When lanthanum yttrium oxide [#156] (+0.75% axial strain in the [0001] direction) is calculated with PBEsol, the electron effective mass is 0.97 m_e.